Computed values

crystal	case	theory	total spin-up minus spin-down population of the Hf atoms [electrons]	total spin-up minus spin-down population of the O atoms [electrons]	total spin-up minus spin-down population of the Sc atoms [electrons]	total spin-up minus spin-down population of the Ta atoms [electrons]
monoclinic HfO2	hafnium-site tantalum neighboring hafnium-site scandium (Ta_{Hf}–Sc_{Hf}), charge -1, spin 1/2, about C1 symmetry	DD-PBE0 on HSE06 geometries	0.07	0.25	0.00	0.67